compound & space group & system & theory & remark & result \\
\hline
β-Ga2O3 & - & N–Ca complex (N_O–Ca_Ga), charge +3, spin 1/2, on the O site with 3 Ga at a mean 1.91 Å and the Ga site with 6 O at a mean 2.00 Å, about C1 symmetry, nucleus: Ga with 3 O at 1.78 to 1.79 Å and 1 N at 2.24 Å, 2.24 Å from the atom with the most spin & DD-PBE0 on HSE06 geometries & the isotropic part lacks core polarization & ⁶⁹Ga isotropic hyperfine coupling -26.9 MHz; anisotropic part (A∥ − a_iso)/2 of the ⁶⁹Ga hyperfine interaction 3.19 MHz \\
α-cristobalite SiO2(101) with 4.9 single silanols per nm² & - & reaction O-Si(SiCl3)Cl(OH)* + H2O → O-Si(SiCl3)(OH)2* + HCl (co-reactant's ligand exchange; following O-H* + Si2Cl6 → O-Si(SiCl3)Cl2* + HCl and then O-Si(SiCl3)Cl2* + H2O → O-Si(SiCl3)Cl(OH)* + HCl; the grafted Si is bonded to one O of the surface; SiCl3 = trichlorosilyl), 1.63 nm² cell & transition-state theory on RPBE//r2SCAN+rVV10 & r2SCAN+rVV10 missed its lab check on barriers; a higher saddle may lie on the way; a lower path may exist & log10 of the reaction rate per free site (s⁻¹) from the gas phase at 1 Torr and 100 °C -10.3; log10 of the reaction rate per free site (s⁻¹) from the gas phase at 1 Torr and 200 °C -8.0; log10 of the reaction rate per free site (s⁻¹) from the gas phase at 1 Torr and 300 °C -6.5; log10 of the reaction rate per free site (s⁻¹) from the gas phase at 1 Torr and 400 °C -5.4; log10 of the first-order rate constant in s⁻¹ for barrier crossing from the adsorbed state at 100 °C -4.4; log10 of the first-order rate constant in s⁻¹ for barrier crossing from the adsorbed state at 200 °C -1.0 \\
cubic zirconium nitride (ZrN) & Fm-3m, #225 & P bound to the Zr vacancy, P next to 1 N, including the vacancy's formation, P taken from PH3 with release of H2, removed Zr referred to the pure element & r2SCAN & not checked against measurements & energy of solution ΔE_sol (ZPE not included) 5.63 eV; heat of solution with zero-point correction 5.45 eV \\
wurtzite AlN & P63mc & B on Al's site next to Be on Al's site, charge 0, spin 1/2, about C1 symmetry, nucleus: B with 4 N at 1.60 to 1.67 Å, part of the defect, 1.6 Å from the atom with the most spin & PBEsol on HSE06 geometries & - & a_iso(¹¹B) -17.3 MHz; axial part b of the boron-11 hyperfine tensor (where A∥ = a + 2b) 2.04 MHz; ¹¹B nuclear quadrupole coupling eQV_zz/h 0.35 MHz; spin density integrated over the atom's Voronoi cell -0.006 electrons \\
4H-SiC & - & vanadium substituting for Si paired with B substituting for Si, in its lowest form at each charge & r2SCAN & not checked against measurements & lowest eigenvalue of the elastic dipole tensor in charge state 0 (positive for lattice expansion) -7.7 eV; second-largest principal component of the elastic dipole tensor for charge state 0 (positive if the defect expands the lattice) -6.1 eV; elastic dipole tensor, max. principal value (q = 0, > 0 for expansion) -5.0 eV \\
β-Si3N4 & P63/m & B on Si's site next to Ge on Si's site, in its lowest form at each charge & HSE06 & not checked against measurements & hydrostatic strain-induced shift in formation energy for charge state q = -1 at ΔV/V = -1.5%, with EF at the valence band maximum -77 meV; hydrostatic strain-induced shift in formation energy for charge state q = -1 at ΔV/V = +1.5%, with EF at the valence band maximum 71 meV; formation enthalpy change of the defect in charge state -1 with -2% equibiaxial strain in the (001) plane, Fermi energy at the valence-band edge -192 meV; formation enthalpy change of the defect in charge state -1 with +2% equibiaxial strain in the (001) plane, Fermi energy at the valence-band edge 142 meV; strain-induced shift in formation energy for the lowest-energy defect orientation, uniaxial stress along [100], -1% strain, q = -1, EF = E_VBM -35 meV; strain-induced shift in formation energy for the lowest-energy defect orientation, uniaxial stress along [100], +1% strain, q = -1, EF = E_VBM 16 meV \\
a-GeSe2 & - & one CO2 molecule, at one cell's bottleneck, centred 2.13 Å from the nearest atom of the undisturbed glass, closest contact O to Se 2.97 Å, at the transition state & r2SCAN+rVV10 & a learned potential made the glass & QTAIM charge of the molecule -0.08 e; maximum bond length in the molecule 1.170 Å; Δr_max of the host atoms 1.21 Å; deformation energy of the glass 0.48 eV \\
amorphous Ga-Zn-O with Ga:Zn = 1:1 & - & Zn atom (bonded to 4 O; 3.65 Å from the defect) at interstitial H (charge -1; as a hydroxyl; nearest metals Ga at 2.5 Å, Ga at 2.6 Å, Zn at 2.6 Å, Zn at 2.9 Å and Zn at 3.4 Å) & r2SCAN & not checked against measurements; a learned potential made the glass; metals trap two of the electrons; includes a lasting rearrangement of the glass; without the cell's charged background, about 0.2 eV higher per unit of positive charge; with the core hole its sign may differ & Zn 1s BE shift (initial state only) vs. mean Zn BE of the defect-free film 0.34 eV; defect-induced initial-state shift in the Zn 1s binding energy of the same atom 0.04 eV \\
H-Ge(110) surface with each top Ge atom singly terminated & - & etch step (*Ge)(*GeH)2GeCl + H2O(g) → (*Ge)(*GeH)GeCl(OH) + *GeH2 (H2O breaking the Ge-Ge chain bond), 1.36 nm² cell & r2SCAN+rVV10 & - & length of the newly formed Ge–O bond in the product 1.80 Å; length of the newly formed Ge–H bond in the product 1.53 Å \\
regular Si–O bond in the interfacial region of Si4O5N2 on Si(001) & - & 1.4 Å into the amorphous Si4O5N2 from interface 1, total charge 0, reaction: among the atoms of Si-O + H2, a step that breaks H-H and forms Si-H and O-H & HSE06 & one path at one site in one model; not checked against measurements & energy of the initial state with respect to the neutral site plus free H2 0.01 eV \\
amorphous In-Zn oxide (In:Zn = 2:1) & - & O atom (bonded to 1 In and 2 Zn; 1.97 Å from the defect) at interstitial H (charge +1; as a hydroxyl; nearest metals Zn at 2.4 Å, In at 2.5 Å, Zn at 2.5 Å, In at 2.9 Å and Zn at 3.1 Å) & LAK on r2SCAN geometries & such values missed their lab check; a learned potential made the glass & ¹⁷O NMR quadrupolar coupling parameter C_Q 3.90 MHz \\
antipolar orthorhombic Pbca HfO2 with cation fractions of 3.12% barium and 6.25% tantalum & - & stress-free, one quasi-random Hf29Ta2BaO64 cell & HSE06 on r2SCAN+rVV10 geometries & not checked against measurements & relative energy with respect to the ferroelectric Pca2_1 phase -13.3 meV per formula unit \\
bixbyite In2O3 & Ia-3 & Hg on In's site, charge 0, spin 1/2, on the In site with 6 O at a mean 2.19 Å, about C2 symmetry, nucleus: In with 6 O at 2.12 to 2.23 Å, 2.23 Å from the atom with the most spin, mean of 2 alike & PBEsol on HSE06 geometries & - & e²Qq/h of ¹¹⁵In 116 MHz; spin density integrated over the atom's Voronoi cell -0.002 electrons \\
hydroxylated monoclinic ZrO2(-111), with 2.3 terminal OH, 2.3 bridging OH and 2.3 H2O per nm² & - & reaction O-H* + InMe3 → O-InMe2* + CH4 (first ligand exchange), 1.33 nm² cell & r2SCAN+rVV10 & not checked against measurements & reaction energy from separated reactants to separated products -2.26 eV; energy change from separated reactants to products still adsorbed on the surface -2.45 eV; E_des (product) 0.20 eV \\
ceria (CeO2) & Fm-3m & interstitial Pd & r2SCAN with HSE06 band edges & a lower state may be missing; less sure for a partly filled d or f shell; r2SCAN misplaces the host's 4f levels; the host's gap may be too narrow & E(2+/+) - E_VBM 2.13 eV; E_CBM - E(2+/+) 1.50 eV \\
polar o-HfO2 co-doped on the cation sublattice with Ca (3.12%) and Mo (3.12%) & - & stress-free, one quasi-random Hf30CaMoO64 cell, uniform polarization reversal with oxygen crossing the cation planes, through Pbcm & r2SCAN+rVV10 & not checked against measurements & polarization switching barrier 159.1 meV per formula unit; energy of the switched state referenced to the as-built state, dopants staying on the same sites 0.8 meV per formula unit; Ps = ΔP/2 along the c axis 68.4 μC/cm2 \\
gaseous Se(tBu)Cl & - & name: (tert-butyl)chloroselenium & G0W0@ωB97X-D3(BJ)//ωB97X-D3(BJ) & not checked against measurements & electron binding energy of occupied level 12, numbered downward from the highest with degenerate levels taken together 21.3 eV; electron binding energy of occupied level 13, numbered downward from the highest with degenerate levels taken together 22.8 eV; electron binding energy of occupied level 14, numbered downward from the highest with degenerate levels taken together 25.4 eV; electron binding energy of occupied level 15, numbered downward from the highest with degenerate levels taken together 26.3 eV \\
amorphous Ga-Zn-O with Ga:Zn = 2:1 & - & Zn atom (bonded to 4 O; 3.99 Å from the defect) at interstitial H (charge -1; as H on metal; nearest metals Ga at 1.6 Å, Ga at 2.5 Å, Ga at 2.9 Å, Ga at 3.0 Å and Ga at 3.2 Å) & LAK on r2SCAN geometries & such values missed their lab check; a learned potential made the glass; usually not the lowest form at this charge & ⁶⁷Zn NQCC (C_Q) 26.9 MHz \\
the reaction (CH3)2NNH2* → CH3N(CH2)NH2* + H* on Mo(110) precovered with 3.6 PF3 per nm² & - & 1.12 nm² cell & r2SCAN+rVV10//rev-vdW-DF2 & the same calculation in rev-vdW-DF2 missed its lab check on clean surfaces' barriers & barrier height from the adsorbed reactant to the transition state 0.66 eV; TS energy shift, covered minus clean surface, gas-referenced -0.28 eV \\
reaction Si(CH3)3(OCH(CH2N(CH3)2)(CH3))* → Si(CH3)2(OCH(CH2N(CH3)2)(CH3))* + CH3* on Ni(111) & - & - & optB88-vdW//rev-vdW-DF2 & the same calculation in rev-vdW-DF2 missed its lab check & barrier height from the adsorbed reactant to the transition state 1.87 eV; TS energy vs. gas-phase reactant 0.22 eV \\
SiO2 on the polar faces of GaN & - & O atom (bonded to 4 Ga at 1.91 to 2.08 Å; 0.2 Å from the defect's centre; 1.4 Å into the GaN from the interface at the Ga face (0001) of GaN) at an N vacancy (charge +3; 1.3 Å into the GaN from the interface at the Ga face (0001) of GaN) in a stack & PBEsol ΔSCF on HSE06 geometries & atoms' shifts narrowly missed their lab check; one small model of the interface; includes a wider rearrangement of the stack; atoms move off their sites & screening part of the defect-induced O 1s core-level shift (same atom, with vs. without the defect) -1.15 eV \\
neutral aqueous hydrolysis of Hf(OH)3–OHf(OH)3 (a cluster mimicking HfO2) at the Hf–O bond & - & 1 further explicit water, in pure water, hydrolysis & ωB97M-V/SMD//B3LYP-D4 & this method missed its lab check; includes the metal's uptake of water; the metal may hold too few waters; forms with a further bridge, which can be much lower, were left out & G(reactant complex) − G(separated reactants) at 25 °C -36.9 kJ/mol; ΔG(separated reactants → TS) at 25 °C for Hf–O rupture 9.2 kJ/mol; ΔG(separated reactants → product complex) at 25 °C 8.0 kJ/mol \\
amorphous In-Zn oxide (In:Zn = 1:3) & - & Zn atom (bonded to 4 O; 3.03 Å from the defect) (the lower in coupling of 2 such) at an O vacancy (charge 0; the missing O was bonded to 4 Zn; nearest metals Zn at 1.2 Å, Zn at 1.5 Å, Zn at 2.6 Å, Zn at 3.0 Å and Zn at 3.0 Å) & LAK on r2SCAN geometries & such values missed their lab check; a learned potential made the glass; it may ionize in a larger cell; includes a lasting rearrangement of the glass & ⁶⁷Zn NQCC (C_Q) -18.9 MHz \\
amorphous Ga-Zn-O with Ga:Zn = 5:1 & - & O atom (neighbours Ga at 1.83 Å (which has 5 O), Ga at 1.86 Å (4 O), Ga at 1.92 Å (4 O); 2.37 Å from the defect) at an O vacancy holding one H (charge -1; as H on metal; the missing O was bonded to 2 Ga and 1 Zn; nearest metals Ga at 1.4 Å, Ga at 1.8 Å, Zn at 2.8 Å, Ga at 3.2 Å and Ga at 3.3 Å) & LAK ΔSCF on r2SCAN geometries & not checked against measurements; a learned potential made the glass; metals trap two of the electrons; without the cell's charged background, about 0.2 eV higher per unit of positive charge & O 1s binding energy relative to the average for oxygen in the defect-free film -0.24 eV \\